Calculated properties

r2SCAN gives an O atom (bonded to 1 In and 2 Ga; 3.37 Å from the defect) at an O vacancy holding one H (charge +1; as H on metal; the missing O was bonded to 1 In and 2 Ga; nearest metals Ga at 1.8 Å, In at 2.2 Å, Ga at 2.5 Å, Ga at 3.4 Å and Ga at 3.8 Å) in amorphous In-Ga-Zn oxide (In:Ga:Zn = 2:3:1) (remark: such values missed their lab check; a learned potential made the glass) a NQCC C_Q for ¹⁷O of 6.06 MHz and a ηQ of 0.36.
ωB97M-V/SMD//B3LYP-D4 predicts that the aqueous cleavage of the Zr-N bond of ZrF3-NHZr(OH)3 (a cluster model of the oxidised surface of a nitride of Zr) by H2O2 (keeping its O-O bond) (3 further explicit waters, etchant at 1 mol/L, a path on which the metal first binds the new group) (remark: this method missed its lab check; the metal has fewer neighbors than in many solids, so may react far more easily than its film; the metal may hold too few waters; ωB97M-V's barriers on metals are below measured ones; forms with a further bridge, which can be much lower, were left out) has a gas-phase electronic contribution to the activation free energy at 25 °C of 94.8 kJ/mol, a ΔΔG‡_solv (continuum model, 25 °C) of -25.2 kJ/mol, a ΔZPVE term in ΔG‡ (25 °C) of -4.5 kJ/mol, a thermal enthalpy term in the activation free energy at 25 °C of -2.9 kJ/mol and a −TΔ‡S (25 °C) of 6.0 kJ/mol.
RPBE on rescaled r²SCAN geometries (VASP) gives hafnium on a gold site at a coherent twin boundary (CTB) on (111) in cubic Au in Fm-3m, No. 225 (relative to its site in the bulk) (remark: not checked against measurements) an E_site at d = 0.0 Å from the fault center (hexagonal layer) of 0.032 eV and a segregation energy in a cubic-stacked layer 2.4 Å from the fault centre of -0.008 eV.
HISS gives the O vacancy in θ-Al2O3 in C2/m, No. 12 (on the O site with 3 Al neighbours at a mean 1.83 Å, net spin 1 μB at charge +1 and 0 μB at charge 0, in a metastable form at charge 0) (remark: one charge is never the lowest (negative U)) a generalized coordinate change ΔQ, charge states +1/0 of 2.20 amu^½ Å and a maximum ionic displacement between the +1 and 0 charge states of 0.26 Å.
r2SCAN gives Ba,W-codoped polar orthorhombic HfO2 (Pca2₁) with 3.12% Ba and 3.12% W on the cation sites (stress-free, one quasi-random Hf30BaWO64 cell, uniform polarization reversal through the tetragonal structure) (remark: not checked against measurements; the tetragonal structure is distorted) a ΔEsw (switching barrier) of 61.0 meV per formula unit, an energy difference between the reversed and initial states at fixed dopant positions of -11.3 meV per formula unit and a switched charge density along c divided by two (Ps) of 49.7 μC/cm².
HSE06 predicts that Sb incorporated on the Hf sublattice in zircon-type HfSiO4 (net spin 0 μB at charge +1 and 1 μB at charge 0) (remark: one charge is never the lowest (negative U); such energies were too low in their lab check) has a vertical PL energy, conduction band electron captured by the defect at q = +1 of 2.57 eV, a vertical photoionization energy for electron emission from charge state 0 of 5.25 eV, a vertical emission energy for radiative hole capture at charge state 0 of 1.99 eV and a vertical photoionization energy for hole emission from charge state +1 of 4.67 eV.
r²SCAN with semicore states predicts that the 36 Ga atoms in gallium zinc oxide (amorphous, 1 Ga per 1 Zn) (defect-free, quenched sample 6) (remark: such values missed their lab check; a learned potential made the glass) has a mean absolute ⁷¹Ga quadrupolar coupling constant C_Q over all sites of 16.3 MHz, an average absolute ⁷¹Ga NQCC (C_Q) across the 32 sites bonded to 4 O atoms of 16.5 MHz and an average absolute ⁷¹Ga NQCC (C_Q) across the 4 sites bonded to 5 O atoms of 14.7 MHz.
r²SCAN+rVV10 predicts that a TaN(111)(Ta-terminated)/ZrO2(001)/TaN(111)(Ta-terminated) supercell in short circuit, with ZrO2 in the monoclinic P21/c phase (8 cation planes thick, clamped to the polar phase's lattice, twofold axis a along the polar phase's long axis, rock-salt TaN strained to fit the film, abrupt single-domain model) (remark: not checked against measurements) has an out-of-plane E-field magnitude inside the film of 0.0 MV/cm.
r²SCAN-D4//ωB97X-D3(BJ) predicts that the gas-phase ion-pair formation e⁻ + Mo(CO)(PMe3) → Mo(PMe3)⁻ (as loosely held pieces) + CO⁺ + e⁻ (remark: not checked against measurements) has a 0 K thermochemical limit for the reaction of 15.62 eV.
HISS gives C_O + H near the interface of amorphous HfO2 on amorphous InGaZnO4 (6.1 Å into the amorphous InGaZnO4 from interface 1) (remark: one site in one model; one charge is only metastable; the glass itself may hold the carrier; the passivant doesn't stay bonded at the defect; includes a wider rearrangement of the stack; an unsure charge correction; its depth differs with its charge; the same calculation in HSE06 missed its lab check) a defect level (+7/+5) above EV of a-InGaZnO4 of 4.35 eV.
PBEsol ΔSCF on r²SCAN+rVV10 geometries gives an Al atom (bonded to O and 2 C, and to N of the surface) of intact adsorbed AlMe2(OiPr) on distorted, bare (100) slab of cubic TaN (coverage 0.65 per nm²) (remark: not checked against measurements; the thin slab distorts; the surface is metastable, as it has a lower form; the slab is probably too thin, so it may be 0.4 eV off) a core-level Al 2p3/2 binding-energy shift (relative to Al bonded to O and 2 C in gaseous AlMe2(OiPr), after adding the adsorbate-free surface's work function) of -2.01 eV.
r²SCAN with a full core hole predicts that an O atom (neighbours Ga at 1.82 Å (which has 4 O), Ga at 1.87 Å (4 O), Ga at 2.11 Å (6 O)) in amorphous form of Ga2O3 (defect-free, quenched sample 5, 1 eV broadening, energy scale calibrated to ZnO's measured peak) (remark: not checked against measurements; a learned potential made the glass) has an O K-edge XAS peak cross-section (1st of 2 peaks) of 1.34 Mb and an O K-edge XANES peak height (absolute cross section, 2nd of 2 peaks) of 0.79 Mb.